{"formula": "In2Mo3O12", "sg": "Pbcn", "xc": "HSE06", "net magnetic moment μ [μB/atom]": 0.0}
{"formula": "Ca2Ti3O8", "sg": "C2/m", "xc": "r²SCAN+U+rVV10", "net magnetic moment μ [μB/atom]": 0.0}
{"formula": "ZrSnTe4", "sg": "Cmc21", "xc": "optB86b-vdW", "net magnetic moment μ [μB/atom]": 0.0}
{"formula": "T2-MgAl2C2", "xc": "r2SCAN", "net magnetic moment μ [μB/atom]": 0.0}